Relaxed structures from a DFT study of interstitial H near the interface of Si3N4 on Si(111)

They can include metastable forms and reference structures, such as a clean host or a free molecule. Learned potentials proposed many of the starting structures, and made any amorphous part.

A periodic cell (H26N83Si172, charge +1), relaxed in r2SCAN:
281
Lattice="11.5491 0 0 0 13.3358 0 -0.9832 0.6514 26.3475" pbc="T T T"
Si 7.463 6.474 0.409
Si 1.652 3.304 0.489
Si 11.178 6.659 0.453
Si 3.661 6.992 0.58
Si 1.759 10.211 0.617
Si 5.296 3.614 0.69
Si 5.695 10.177 0.71
Si 3.596 0.135 0.752
Si 11.073 0.296 0.796
Si 9.3 10.186 0.908
Si 9.325 3.391 1.002
Si 7.479 0.18 1.139
Si 1.697 5.676 1.128
Si 11.32 8.992 1.249
Si 7.466 8.807 1.378
Si 5.475 5.776 1.516
Si 3.66 9.151 1.492
Si 1.589 12.451 1.451
Si 3.545 2.339 1.56
Si 7.258 2.472 1.621
Si 9.347 5.666 1.588
Si 5.508 12.345 1.597
Si 11.307 2.411 1.727
Si 9.363 12.334 1.85
Si 1.693 5.686 3.638
Si 11.33 9.019 3.704
Si 7.447 8.977 3.785
Si 3.624 9.082 3.837
Si 3.575 2.391 3.912
Si 9.36 5.726 3.922
Si 5.527 5.762 3.879
Si 1.616 12.448 3.869
Si 5.485 12.411 3.927
Si 7.386 2.429 3.954
Si 11.303 2.399 4.038
Si 9.402 12.391 4.12
Si 1.692 7.905 4.528
Si 3.583 4.628 4.62
Si 11.328 4.65 4.642
Si 9.402 7.961 4.615
Si 7.409 11.233 4.627
Si 3.553 11.296 4.62
Si 5.492 1.294 4.727
Si 7.427 4.641 4.715
Si 5.519 7.967 4.678
Si 11.331 11.217 4.669
Si 1.675 1.293 4.755
Si 9.327 1.315 4.757
Si 1.695 7.911 6.928
Si -0.249 4.621 7.011
Si 3.596 4.609 7.013
Si 5.517 7.964 7.029
Si 9.384 7.952 6.978
Si -0.225 11.284 7.018
Si 3.579 11.297 6.967
Si 7.409 11.28 6.994
Si 1.681 1.289 7.101
Si 5.514 1.3 7.073
Si 9.339 1.294 7.105
Si 7.449 4.63 7.056
Si 1.688 10.148 7.718
Si 9.358 10.183 7.708
Si 1.658 3.529 7.848
Si -0.235 6.835 7.758
Si 3.607 6.815 7.801
Si 7.443 6.855 7.79
Si 5.489 10.193 7.801
Si -0.26 13.524 7.842
Si 3.61 13.486 7.812
Si 5.537 3.526 7.864
Si 9.365 3.513 7.864
Si 7.406 13.497 7.874
Si 1.69 10.186 10.043
Si 9.355 10.185 10.031
Si -0.23 6.822 10.106
Si 7.429 6.84 10.138
Si 3.632 13.475 10.143
Si 1.646 3.53 10.225
Si 5.575 3.523 10.25
Si 9.35 3.488 10.241
Si 3.635 6.789 10.173
Si 5.493 10.196 10.164
Si -0.252 13.559 10.214
Si 7.4 13.494 10.267
Si -0.252 9.081 10.71
Si 3.612 2.375 10.826
Si 3.559 9.028 10.835
Si 7.446 9.074 10.837
Si 9.361 5.744 10.882
Si 1.694 12.403 10.883
Si 9.373 12.373 10.873
Si 1.685 5.764 11.008
Si -0.279 2.45 11.119
Si 5.569 5.736 11.109
Si 5.473 12.367 11.117
Si 7.45 2.361 11.168
Si -0.276 9.088 12.995
Si 3.609 2.381 13.118
Si 3.476 9.048 13.147
Si 9.373 5.809 13.206
Si 7.398 9.09 13.158
Si 9.38 12.348 13.191
Si 1.674 12.47 13.221
Si 1.781 5.812 13.393
Si 7.475 2.319 13.647
Si -0.302 2.573 13.557
Si 5.639 5.752 13.555
Si 5.4 12.322 13.555
Si 9.366 8.053 13.871
Si -0.2 11.261 13.87
Si 1.671 1.394 14.03
Si 5.434 8.098 14.003
Si 7.453 11.254 14.016
Si 3.677 4.523 14.058
Si 1.525 8.064 14.068
Si -0.238 5.029 14.215
Si 3.381 11.124 14.173
Si 9.524 1.065 14.282
Si 5.318 1.226 14.309
Si 7.677 4.657 14.387
H 7.645 11.045 15.483
N 9.681 8.208 15.587
N 5.355 8.672 15.637
N 0.13 11.217 15.611
N 1.956 1.536 15.737
N 3.597 3.956 15.671
H 7.077 2.192 15.801
N -0.517 5.841 15.845
N 1.029 8.422 15.79
N 2.975 10.446 15.806
N 9.814 13.571 15.839
N 4.773 1.257 16.03
H 9.37 9.095 15.976
N 8.169 4.762 16.086
H 6.088 8.305 16.242
Si 3.37 2.315 16.276
Si -0.424 7.594 16.307
Si 1.305 10.101 16.31
H 1.53 0.876 16.393
Si 4.262 9.552 16.627
Si -0.62 12.383 16.637
H -0.214 3.105 16.717
Si 9.792 4.949 16.701
N 7.152 2.24 16.817
N 10.38 3.343 16.959
N 6.995 12.98 17.235
Si 8.717 13.317 17.157
Si 5.925 1.143 17.343
Si 7.157 3.919 17.315
Si 4.091 4.458 17.273
N 5.701 4.651 17.542
H 3.202 7.612 17.544
H 8.191 7.705 17.518
N 9.625 11.853 17.619
H 3.442 12.454 17.56
H 2.045 5.426 17.721
N 5.157 10.571 17.671
N 0.593 13.066 17.707
N 3.321 2.947 17.841
N 3.622 8.502 17.808
N 10.838 8.125 18.037
N 0.96 10.395 18.01
Si 6.553 11.489 18.029
N 2.982 5.562 18.088
H 0.231 0.544 18.204
N 9.666 5.745 18.237
Si 9.7 2.618 18.341
N 9.31 0.963 18.429
Si 9.294 7.369 18.411
N 7.785 10.309 18.481
N 3.152 12.185 18.496
N 8.246 3.549 18.684
Si 1.487 11.944 18.687
H 10.354 5.415 18.908
N 5.111 1.433 18.969
Si 0.073 9.316 19.024
Si 9.196 11.14 19.084
Si 4.384 11.175 19.152
Si 4.409 8.392 19.316
Si 3.821 2.616 19.388
H 0.161 3.302 19.393
N 6.095 8.059 19.366
H 7.205 0.959 19.487
N -0.553 2.596 19.535
N 5.818 12.069 19.472
Si 7.299 9.214 19.644
H 1.804 1.557 19.827
Si 3.123 5.589 19.809
Si 8.542 0.529 19.88
N 8.47 7.771 19.978
N 10.307 10.11 19.973
Si 5.481 13.584 20.146
Si 7.937 4.089 20.24
N 3.7 7.159 20.203
N 4.149 4.18 20.274
N 4.084 9.851 20.256
N 8.504 12.214 20.268
N 2.483 2.096 20.358
N 6.782 5.365 20.353
N 1.156 8.992 20.353
N 1.398 11.989 20.42
Si 6.852 6.983 20.463
N 1.6 6.052 20.699
H 9.06 7.897 20.809
Si 2.187 7.697 20.882
Si 10.349 2.604 21.117
N 9.469 4.179 21.065
N 9.023 1.52 21.182
N 6.821 3.178 21.221
Si 5.596 4.377 21.216
N 7.121 9.882 21.186
N 4.237 12.982 21.241
Si 1.325 10.504 21.364
N 6.435 0.634 21.552
Si 2.611 12.629 21.597
Si 10.19 10.043 21.746
Si 7.682 11.47 21.679
Si 7.524 1.854 21.979
Si 1.984 2.29 22.006
Si 3.726 9.764 22.015
N 6.518 7.321 22.136
Si 0.964 5.526 22.199
N 0.035 1.837 22.296
N 1.035 3.861 22.274
N 2.68 11.051 22.338
N 2.687 8.403 22.382
H -0.207 0.866 22.494
Si 6.521 8.942 22.525
N 0.101 10.447 22.502
Si 5.38 13.095 22.539
Si 9.579 4.915 22.564
N -0.655 6.053 22.631
N 9.066 11.071 22.558
N 2.185 0.564 22.655
N 9.638 8.601 22.732
N 5.263 4.935 22.869
N 6.484 11.881 22.973
N 5.027 9.575 23.053
N 3.289 2.735 23.241
N 8.168 5.491 23.273
H 2.873 5.752 23.327
Si 6.535 6.066 23.356
Si 0.112 3.209 23.545
N 1.926 6.075 23.515
N 10.026 3.569 23.56
N 7.739 1.874 23.678
Si 10.56 7.411 23.651
Si 8.875 9.821 23.746
Si 3.175 1.131 23.919
Si 2.057 7.74 23.851
Si 4.385 3.858 23.995
N 4.838 13.874 23.97
N 7.248 9.488 24.051
Si 5.933 10.645 24.057
N 0.438 8.252 24.168
Si 0.137 9.97 24.162
Si 6.252 1.469 24.545
Si 9.041 2.638 24.608
N 5.54 2.941 24.904
N 10.111 10.145 24.883
H 1.939 11.302 24.912
Si 8.402 5.68 24.971
N 6.788 6.422 25.114
N 9.728 6.842 25.132
H 3.945 8.376 25.058
N 0.695 3.152 25.185
H 6.268 3.589 25.211
N 3.042 7.947 25.23
N 1.071 10.894 25.235
H 10.023 11.088 25.243
H 4.854 12.218 25.186
H 3.29 5.533 25.329
N 2.154 0.832 25.361
N 10.212 1.377 25.388
N 3.886 4.719 25.388
N 5.061 11.235 25.382
Si 0.487 1.478 25.589
N 8.483 4.012 25.6
H 7.569 13.249 25.581
N 6.977 0.692 25.84
H 8.109 11.275 25.837

A periodic cell (H26N83Si172, net moment 1 μB), relaxed in r2SCAN:
281
Lattice="11.5491 0 0 0 13.3358 0 -0.9832 0.6514 26.3475" pbc="T T T"
Si 7.45 6.545 0.455
Si 11.19 6.711 0.495
Si 1.634 3.3 0.596
Si 3.641 6.982 0.611
Si 1.768 10.285 0.618
Si 5.706 10.19 0.73
Si 3.682 0.158 0.791
Si 10.969 0.393 0.762
Si 5.324 3.645 0.751
Si 9.386 3.413 0.93
Si 9.325 10.236 0.935
Si 7.463 0.151 1.104
Si 1.685 5.664 1.163
Si 11.342 9.036 1.282
Si 1.534 12.568 1.304
Si 7.49 8.854 1.414
Si 3.656 9.171 1.463
Si 3.571 2.363 1.597
Si 7.319 2.473 1.591
Si 9.346 5.683 1.578
Si 5.475 5.81 1.561
Si 5.527 12.348 1.658
Si 11.32 2.438 1.775
Si 9.36 12.393 1.864
Si 1.695 5.697 3.658
Si 11.346 9.04 3.725
Si 7.466 8.985 3.816
Si 3.645 9.092 3.823
Si 1.631 12.428 3.77
Si 3.589 2.389 3.935
Si 7.423 2.424 3.936
Si 9.372 5.724 3.919
Si 5.534 5.768 3.913
Si 5.499 12.402 3.97
Si 11.308 2.4 4.066
Si 9.395 12.392 4.128
Si 1.71 7.917 4.531
Si 3.586 4.628 4.635
Si 9.422 7.959 4.62
Si 3.545 11.303 4.62
Si 1.683 1.255 4.732
Si 5.519 1.299 4.725
Si 7.442 4.634 4.71
Si 11.334 4.649 4.659
Si 5.53 7.976 4.688
Si 7.423 11.235 4.668
Si 11.348 11.246 4.662
Si 9.341 1.31 4.778
Si 1.71 7.918 6.93
Si -0.241 4.626 7.02
Si 3.602 4.608 7.021
Si 9.399 7.95 6.982
Si 5.526 7.966 7.039
Si -0.22 11.284 7.01
Si 3.59 11.285 6.961
Si 7.417 11.27 7.023
Si 1.69 1.275 7.079
Si 5.533 1.297 7.071
Si 9.346 1.289 7.118
Si 7.462 4.625 7.053
Si 1.693 10.152 7.722
Si 9.372 10.179 7.721
Si 1.663 3.515 7.839
Si -0.22 6.839 7.762
Si 3.616 6.814 7.807
Si 7.455 6.852 7.786
Si 5.492 10.189 7.818
Si -0.249 13.519 7.845
Si 3.621 13.478 7.799
Si 5.548 3.523 7.859
Si 9.375 3.51 7.867
Si 7.416 13.491 7.886
Si 1.695 10.181 10.045
Si 9.363 10.178 10.043
Si -0.218 6.823 10.106
Si 7.442 6.836 10.134
Si 3.641 13.464 10.13
Si 1.651 3.521 10.215
Si 5.584 3.519 10.242
Si 9.36 3.485 10.239
Si 3.643 6.785 10.177
Si 5.498 10.185 10.174
Si -0.244 13.553 10.216
Si 7.407 13.484 10.272
Si -0.243 9.078 10.722
Si 3.619 2.365 10.806
Si 3.561 9.023 10.843
Si 7.452 9.067 10.846
Si 9.375 5.74 10.879
Si 1.702 12.397 10.882
Si 9.382 12.368 10.884
Si 1.691 5.756 11.002
Si -0.272 2.446 11.119
Si 5.582 5.732 11.101
Si 5.478 12.357 11.117
Si 7.46 2.355 11.156
Si -0.273 9.08 13.005
Si 3.615 2.37 13.094
Si 9.392 5.799 13.201
Si 3.478 9.037 13.153
Si 7.4 9.077 13.168
Si 9.383 12.338 13.203
Si 1.676 12.457 13.219
Si 1.782 5.805 13.386
Si 5.656 5.741 13.542
Si 7.487 2.31 13.624
Si -0.294 2.562 13.559
Si 5.403 12.311 13.55
Si 9.369 8.039 13.873
Si -0.199 11.252 13.883
Si 1.68 1.38 14.019
Si 3.686 4.519 14.019
Si 5.434 8.082 14.008
Si 7.454 11.243 14.025
Si 1.527 8.053 14.075
Si -0.229 5.015 14.229
Si 3.379 11.116 14.175
Si 9.534 1.056 14.292
Si 5.336 1.224 14.276
Si 7.7 4.636 14.366
H 7.641 11.031 15.493
N 3.6 3.953 15.63
N 9.679 8.182 15.593
N 5.334 8.637 15.648
N 0.12 11.206 15.627
N 1.978 1.519 15.724
H 7.184 2.115 15.784
N 1.024 8.406 15.802
N 2.965 10.438 15.809
N -0.507 5.821 15.866
N 9.829 13.596 15.869
N 4.801 1.263 15.997
H 9.372 9.073 15.976
N 8.212 4.704 16.063
Si 3.392 2.31 16.235
Si -0.427 7.576 16.316
H 6.058 8.264 16.26
Si 1.298 10.085 16.318
H 1.553 0.866 16.388
Si 4.249 9.538 16.628
Si -0.622 12.383 16.648
Si 9.81 4.934 16.733
N 7.21 2.189 16.802
H -0.195 3.075 16.802
N 10.447 3.374 17.138
Si 4.099 4.456 17.224
N 7.018 12.973 17.224
Si 8.737 13.366 17.198
Si 5.947 1.119 17.304
Si 7.179 3.878 17.274
N 5.717 4.605 17.491
H 3.154 7.621 17.538
H 8.157 7.756 17.504
H 3.432 12.412 17.553
H 2.049 5.394 17.651
N 5.154 10.551 17.666
N 9.632 11.884 17.653
N 0.608 13.053 17.709
N 3.34 2.951 17.794
N 3.581 8.504 17.808
N 2.973 5.55 18.045
N 10.816 8.112 18.04
N 0.955 10.369 18.022
Si 6.557 11.476 18
H 0.228 0.51 18.224
N 9.598 5.762 18.234
Si 9.249 7.389 18.398
N 9.362 0.981 18.499
Si 9.71 2.645 18.48
N 7.794 10.32 18.486
N 3.15 12.162 18.496
N 8.206 3.548 18.692
Si 1.485 11.917 18.687
N 5.122 1.417 18.912
H 10.214 5.418 18.963
Si 0.061 9.289 19.032
Si 9.2 11.154 19.107
Si 4.386 11.16 19.165
Si 3.873 2.628 19.321
Si 4.343 8.387 19.325
H 7.222 0.956 19.442
N 6.039 8.091 19.364
N 5.827 12.055 19.435
Si 7.263 9.23 19.637
H 0.088 3.345 19.69
N -0.658 2.673 19.825
Si 3.069 5.556 19.772
Si 8.531 0.553 19.928
H 1.956 1.416 19.92
N 8.416 7.771 19.968
N 10.305 10.094 19.977
Si 5.446 13.557 20.089
Si 7.764 4.164 20.183
N 3.62 7.128 20.176
N 2.568 2.126 20.312
N 4.094 4.185 20.265
N 6.614 5.415 20.304
N 4.048 9.84 20.273
N 8.522 12.232 20.308
N 1.133 8.934 20.369
N 1.383 11.963 20.419
Si 6.782 7.017 20.463
N 1.574 5.916 20.75
H 9.004 7.891 20.803
Si 2.133 7.616 20.925
N 9.243 4.418 21.019
N 8.899 1.599 21.237
N 6.69 3.211 21.167
Si 5.503 4.429 21.24
N 7.1 9.891 21.178
N 4.225 12.878 21.174
Si 10.004 2.873 21.278
Si 1.312 10.475 21.366
N 6.378 0.623 21.474
Si 2.602 12.613 21.578
Si 10.202 9.983 21.749
Si 7.716 11.448 21.698
Si 7.352 1.892 21.965
Si 2.268 2.38 21.981
Si 3.698 9.743 22.045
N 6.468 7.346 22.133
Si 0.937 5.295 22.243
N 0.885 3.513 22.299
N 2.692 8.336 22.402
N 2.651 11.043 22.355
N 2.242 0.684 22.536
Si 6.497 8.967 22.525
N 0.107 10.388 22.509
Si 5.383 13.039 22.471
Si 9.493 4.971 22.574
N 9.088 11.005 22.558
N -0.638 5.926 22.726
N 9.656 8.532 22.713
N 5.263 4.973 22.912
N 6.516 11.878 22.95
N 5.009 9.604 23.08
N 3.399 2.813 23.219
N 9.936 3.327 23.215
H 0.185 13.874 23.214
H 2.896 5.635 23.309
N 8.152 5.593 23.313
Si 6.508 6.132 23.394
N 1.936 5.924 23.488
N 7.517 1.952 23.642
Si 0.025 2.957 23.736
Si 10.577 7.366 23.674
Si 8.894 9.758 23.747
N 4.835 13.867 23.829
Si 3.254 1.166 23.885
N 0.065 1.276 23.88
Si 2.06 7.612 23.852
N 7.254 9.48 24.029
Si 4.439 3.904 24.075
Si 5.954 10.665 24.073
N 0.466 8.181 24.153
Si 0.167 9.909 24.174
Si 6.147 1.405 24.555
Si 8.832 2.637 24.588
N 10.135 10.069 24.877
H 1.991 11.207 24.907
N 5.431 2.863 25.011
Si 8.373 5.801 25.016
N 6.753 6.526 25.129
H 3.929 8.284 25.058
N 9.721 6.916 25.16
N 3.046 7.814 25.231
N 1.099 10.847 25.224
H 10.036 11.004 25.257
N 2.475 0.944 25.38
Si 0.769 1.365 25.433
N 0.553 3.174 25.357
H 6.152 3.448 25.432
N 3.947 4.786 25.44
H 3.537 5.709 25.364
N 5.135 11.279 25.407
N 8.523 4.138 25.51
H 5.445 12.257 25.466
N 9.402 1.473 25.601
H 7.79 13.719 25.615
H 8.154 11.268 25.849
N 6.775 13.782 25.775

A periodic cell (H26N83Si172, charge -1), relaxed in r2SCAN:
281
Lattice="11.5491 0 0 0 13.3358 0 -0.9832 0.6514 26.3475" pbc="T T T"
Si 7.441 6.483 0.435
Si 11.167 6.663 0.431
Si 3.618 6.933 0.549
Si 1.774 10.183 0.639
Si 3.482 0.146 0.707
Si 11.148 0.285 0.702
Si 1.608 3.283 0.686
Si 5.268 3.601 0.693
Si 5.684 10.2 0.706
Si 9.361 3.366 0.927
Si 9.312 10.217 0.912
Si 7.442 0.163 1.119
Si 1.655 5.647 1.166
Si 11.317 8.982 1.235
Si 7.468 8.833 1.365
Si 5.445 5.761 1.512
Si 3.672 9.099 1.45
Si 1.543 12.398 1.462
Si 3.537 2.323 1.607
Si 7.266 2.472 1.559
Si 9.341 5.642 1.555
Si 5.435 12.385 1.557
Si 11.269 2.357 1.771
Si 9.386 12.403 1.786
Si 1.675 5.682 3.649
Si 11.325 9.004 3.698
Si 3.63 9.05 3.808
Si 7.444 8.969 3.773
Si 1.618 12.392 3.839
Si 3.583 2.359 3.935
Si 7.391 2.413 3.911
Si 5.514 5.743 3.874
Si 9.361 5.697 3.898
Si 5.473 12.397 3.892
Si 11.272 2.353 4.061
Si 9.405 12.381 4.068
Si 1.689 7.894 4.529
Si 3.571 4.606 4.619
Si 11.319 4.616 4.64
Si 9.398 7.936 4.596
Si 7.409 11.232 4.596
Si 3.555 11.266 4.607
Si 1.667 1.246 4.739
Si 5.505 1.273 4.722
Si 7.422 4.618 4.692
Si 5.52 7.948 4.668
Si 11.321 11.203 4.665
Si 9.304 1.285 4.77
Si 1.695 7.904 6.924
Si 3.585 11.271 6.949
Si -0.254 4.604 7.006
Si 3.591 4.595 7.008
Si 7.447 4.612 7.039
Si 5.517 7.949 7.021
Si 9.381 7.933 6.964
Si -0.238 11.265 7.008
Si 7.408 11.268 6.971
Si 1.677 1.263 7.084
Si 5.525 1.28 7.066
Si 9.325 1.271 7.11
Si 1.684 10.139 7.712
Si 9.351 10.166 7.702
Si 1.655 3.506 7.84
Si -0.235 6.821 7.751
Si 3.606 6.801 7.798
Si 7.441 6.836 7.782
Si 5.492 10.179 7.794
Si -0.266 13.506 7.839
Si 3.612 13.466 7.795
Si 5.536 3.51 7.854
Si 9.36 3.494 7.859
Si 7.402 13.473 7.884
Si 1.69 10.177 10.035
Si 9.352 10.174 10.025
Si -0.227 6.814 10.098
Si 7.429 6.826 10.132
Si 3.635 13.46 10.127
Si 1.648 3.516 10.217
Si 5.575 3.512 10.242
Si 9.35 3.477 10.237
Si 3.635 6.779 10.17
Si 5.496 10.185 10.158
Si -0.255 13.548 10.21
Si 7.399 13.477 10.27
Si -0.251 9.073 10.707
Si 3.614 2.359 10.821
Si 3.559 9.02 10.832
Si 7.447 9.062 10.834
Si 9.365 5.735 10.876
Si 1.695 12.394 10.873
Si 9.374 12.361 10.882
Si 1.686 5.752 11.007
Si -0.277 2.442 11.12
Si 5.566 5.724 11.111
Si 5.472 12.356 11.119
Si 7.45 2.348 11.163
Si -0.273 9.087 12.993
Si 3.614 2.363 13.115
Si 3.481 9.048 13.144
Si 9.379 5.807 13.197
Si 7.403 9.086 13.154
Si 9.382 12.349 13.202
Si 1.674 12.463 13.208
Si 1.785 5.809 13.397
Si 7.478 2.313 13.639
Si -0.294 2.576 13.56
Si 5.635 5.74 13.561
Si 5.403 12.322 13.557
Si 9.371 8.051 13.868
Si -0.199 11.262 13.876
Si 1.674 1.38 14.028
Si 5.439 8.094 14
Si 7.454 11.25 14.022
Si 3.672 4.499 14.063
Si 1.53 8.067 14.068
Si -0.237 5.04 14.226
Si 3.386 11.128 14.166
Si 9.534 1.071 14.292
Si 5.324 1.225 14.324
Si 7.685 4.649 14.368
H 7.644 11.039 15.489
N 9.684 8.216 15.583
N 5.374 8.694 15.624
N 0.135 11.23 15.613
N 1.969 1.484 15.732
N 3.578 3.908 15.664
H 7.129 2.127 15.793
N -0.515 5.864 15.846
N 1.033 8.436 15.786
N 2.988 10.459 15.799
N 9.837 13.605 15.853
N 4.79 1.256 16.046
H 9.362 9.1 15.969
N 8.191 4.744 16.052
H 6.118 8.345 16.226
Si 3.362 2.278 16.295
Si -0.421 7.616 16.315
Si 1.317 10.114 16.309
H 1.526 0.834 16.389
Si 4.29 9.582 16.622
Si -0.604 12.407 16.647
Si 9.796 4.973 16.713
N 7.199 2.212 16.806
H -0.172 3.177 16.801
N 10.412 3.391 17.022
N 7.039 13.011 17.242
Si 8.754 13.399 17.201
Si 7.179 3.9 17.277
Si 4.093 4.42 17.255
Si 5.944 1.153 17.364
N 5.708 4.606 17.473
H 3.245 7.63 17.515
H 8.196 7.831 17.526
H 3.488 12.458 17.543
H 2.072 5.456 17.625
N 9.653 11.916 17.65
N 5.202 10.596 17.652
N 0.634 13.078 17.698
N 3.648 8.524 17.792
N 3.294 2.924 17.858
N 3.009 5.577 17.999
N 10.835 8.166 18.031
N 0.979 10.41 18.001
Si 6.603 11.512 18.016
H 0.261 0.543 18.206
N 9.61 5.803 18.21
Si 9.741 2.692 18.429
Si 9.283 7.426 18.41
N 9.402 1.023 18.466
N 7.835 10.36 18.51
N 3.194 12.186 18.476
N 8.224 3.578 18.667
Si 1.53 11.95 18.678
N 5.116 1.451 18.979
H 10.059 5.37 19.012
Si 0.08 9.347 19.026
Si 9.229 11.215 19.121
Si 4.436 11.197 19.154
Si 4.429 8.411 19.303
Si 3.742 2.6 19.438
H 0.222 3.343 19.447
N 6.12 8.123 19.361
N 5.874 12.091 19.449
H 7.318 1.044 19.517
N -0.579 2.761 19.663
Si 3.096 5.607 19.721
Si 7.334 9.263 19.667
H 1.769 1.5 19.934
Si 8.666 0.645 19.957
N 8.474 7.793 19.99
N 10.331 10.155 19.988
Si 5.535 13.6 20.136
Si 7.831 4.164 20.192
N 3.714 7.153 20.155
N 4.118 9.862 20.241
N 4.083 4.198 20.25
N 6.651 5.417 20.291
N 1.176 9.016 20.334
N 8.571 12.307 20.311
N 2.416 2.1 20.442
N 1.449 11.985 20.401
N 1.539 6.102 20.496
Si 6.828 7.022 20.462
Si 2.194 7.703 20.823
H 9.074 7.896 20.818
N 9.333 4.472 20.935
N 9.103 1.735 21.214
N 6.769 3.241 21.222
Si 5.52 4.424 21.21
N 7.174 9.942 21.203
N 4.315 12.936 21.206
Si 10.366 3.038 21.269
Si 1.349 10.514 21.355
N 6.492 0.662 21.534
Si 2.685 12.604 21.572
Si 7.73 11.543 21.711
Si 10.207 10.091 21.767
N 0.56 3.823 21.906
Si 0.792 5.516 21.929
Si 7.542 1.932 21.966
Si 3.753 9.747 22.005
N 6.509 7.368 22.133
Si 1.857 2.251 22.169
N 2.728 8.369 22.338
N 2.712 11.028 22.317
N -0.768 6.193 22.437
Si 9.464 5.058 22.482
Si 6.562 8.99 22.531
N 0.138 10.436 22.505
Si 5.421 13.132 22.525
N 9.106 11.138 22.595
N 2.29 13.838 22.607
N 9.62 8.667 22.732
H 2.874 5.782 22.821
N 5.198 5.001 22.862
N 5.056 9.605 23.046
N 6.516 11.924 22.993
N 3.228 2.794 23.244
N 9.946 3.504 23.24
N 1.935 5.987 23.167
N 0.518 1.992 23.319
N 8.098 5.553 23.282
Si 6.476 6.115 23.37
Si 10.535 7.445 23.597
N 7.718 1.891 23.662
Si 2.044 7.613 23.741
Si 0.119 3.667 23.774
Si 8.899 9.879 23.772
N 4.852 0.597 23.925
Si 3.177 1.131 23.901
Si 4.328 3.894 23.99
N 0.458 8.198 24.108
N 7.268 9.534 24.064
Si 5.943 10.684 24.06
H 0.113 5.068 24.193
Si 0.191 9.933 24.159
Si 6.248 1.514 24.53
Si 9.094 2.61 24.498
N 5.528 2.99 24.861
N 10.166 10.134 24.891
H 1.975 11.272 24.937
Si 0.509 1.6 24.952
Si 8.39 5.704 24.967
H 3.946 8.06 24.993
N 6.757 6.435 25.137
N 9.712 6.876 25.093
H 6.24 3.651 25.169
N 2.992 7.758 25.167
H 4.877 12.257 25.201
N 2.14 0.875 25.325
N 10.215 1.367 25.316
H 3.256 5.546 25.334
N 1.118 10.835 25.252
H 10.121 11.072 25.273
N 3.849 4.729 25.4
N 5.056 11.266 25.377
N 0.58 3.251 25.461
N 8.602 4.024 25.521
H 7.592 13.313 25.548
N 6.93 0.692 25.817
H 8.139 11.266 25.826
